Calculated properties

## akimotoite (magnesium metasilicate), (0001) in-plane biaxial strain of -2%
rigid-ion Morse (force field) results
energy relative to the unstrained cell: 11.76 meV/atom
mean in-plane stress, positive in tension: -10.58 GPa

## C (carbon), 2D slab
PBE results
work function: 4.41 eV

## MgLi6Zn in P4/mmm
LAK results
density of states within about 0.2 eV of the Fermi level: 0.391 states/eV per atom

## In2Sb2Se3Te3 in Cm
rev-vdW-DF2 results
formation energy: -0.24 eV per atom